First-principles data

formula & symmetry & system & method & remark & result \\
\hline
Na₂CoSnO₄ & P2/m & fluorine incorporated on the oxygen sublattice (3-fold site), 1 of 16 replaced & GGA-PBEsol & - & net spin moment of the cell 11.06 μB; largest spin moment on one atom 2.424 μB \\
ordered In₀.₅Ga₀.₅P₀.₇₅As₀.₂₅ & Amm2 & titanium incorporated on the indium sublattice, 1 of 8 replaced & mTASK & - & net spin moment of the cell 1 μB; largest spin moment on one atom 1.012 μB \\
monoclinic Cu2SiS3 & Cc & Cr substituting for Cu (site 1 of 2), 8.33% Cr & GGA-PBEsol & - & net spin moment of the cell 5 μB; largest spin moment on one atom 3.577 μB \\
ferroelectric LiNbO3 & R3c & Y substituting for Nb, 1 in 8 & r2SCAN+rVV10 & - & net spin moment of the cell 2 μB; largest spin moment on one atom 0.739 μB \\
UIr₂ & Fd3̄m & zirconium incorporated on the uranium sublattice, 1 of 8 replaced & HISS & doubtful & net spin moment of the cell 16.02 μB \\
tetragonal silver indium sulfide & - & molybdenum incorporated on the indium sublattice, 1 of 8 replaced & PBEsol+SOC & - & net spin moment of the cell 1.065 μB; largest spin moment on one atom 0.763 μB; largest orbital moment on one atom, in size 0.009 μB \\
Sr₂CaI₆ & - & neutral iodine vacancy (next to 3 Sr) in a sheet, 45 atoms/cell & mBEEF & - & net spin moment of the cell 1 μB; largest spin moment on one atom 0.033 μB \\
Mg₃Cd₂ZnSe₆ & P3m1 & bismuth incorporated on the selenium sublattice (next to 1 Mg and 3 Zn), 1 of 24 replaced & r2SCAN+D3(BJ) & doubtful: the moment doesn't fit the electron count, so bands are partly filled on this k-mesh & net spin moment of the cell 0.778 μB; largest spin moment on one atom 0.220 μB \\
Ni₂B₂ClF₉ & P1 & small pair separation & GGA-PBEsol & not the ground state & net spin moment of the cell 8 μB; largest spin moment on one atom 1.697 μB; interaction energy of the pair (negative for attraction) 0.776 eV \\
Y₂Co₂Ga & C2/m & germanium incorporated on the gallium sublattice, 1 of 6 replaced & BEEF-vdW & doubtful & net spin moment of the cell 4.981 μB \\
ordered Ga₀.₈₇₅Al₀.₁₂₅Te₀.₃₇₅Se₀.₆₂₅ & P3m1 & bromine incorporated on the selenium sublattice (site 2 of 5), 1 of 15 replaced & rVV10 & doubtful & net spin moment of the cell 0.405 μB; largest spin moment on one atom 0.032 μB \\
ordered Mg₀.₅Cd₀.₅S₀.₅Se₀.₅ & P3m1 & silver incorporated on the magnesium sublattice (next to 4 Se), 1 of 8 replaced & GGA-PBEsol & doubtful: the moment doesn't fit the electron count, so bands are partly filled on this k-mesh & net spin moment of the cell 0.751 μB; largest spin moment on one atom 0.132 μB \\